Calculated properties

Calculations on rhombohedral CdSnO$_3$ (+1.5% biaxial strain in the (11-20) plane) with PET-MAD-S 1.6 (machine-learned potential) yield an energy difference ΔE with respect to the unstrained lattice of 3.836 meV per atom and an avg. in-plane stress (+ = tension) of 3.104 GPa.